Computed values

PET-OMat-S (machine-learned potential) gives BaAl2HfO6 [R3] a lowest optical phonon at the zone centre (negative if imaginary) of 150.9 cm⁻¹.
r²SCAN gives As2TaW [Pmm2] (-3.6% biaxial strain in (100), no Poisson relaxation) a lowest optical phonon at the zone centre (negative if imaginary) of 76.91 cm⁻¹.
GGA-PBEsol predicts that wurtzite zinc telluride has a lowest optical phonon at the zone centre (negative if imaginary) of 44.20 cm⁻¹.
PET-MAD-S 1.6 (machine-learned potential) gives wurtzite InN [P63mc] (at 1.5 GPa) a lowest optical phonon at the zone centre (negative if imaginary) of 86.96 cm⁻¹.
GGA-PBE gives Cl12Cs4GeTi [R-3m] a lowest optical phonon at the zone centre (negative if imaginary) of 23.30 cm⁻¹, a mean electronic relative permittivity of 2.835 and a long-wavelength refractive index (mean over directions) of 1.684.
GGA-PBEsol gives Al3GaN4 [Pm-3m] (ε_biax = +2.25% in the (001) plane) a lowest optical phonon at the zone centre (negative if imaginary) of 197.3 cm⁻¹, a mean electronic relative permittivity of 5.937 and a long-wavelength refractive index (mean over directions) of 2.437.
GGA-PBE predicts that WC-type niobium(III) nitride [P-6m2] (ε_biax = -2.4% in the (10-10) plane) has a lowest optical phonon at the zone centre (negative if imaginary) of 537.0 cm⁻¹.
Tersoff (force field) gives GeSi5 [P3m1] (ε_biax = +0.75% in the (0001) plane) a lowest optical phonon at the zone centre (negative if imaginary) of 115.3 cm⁻¹.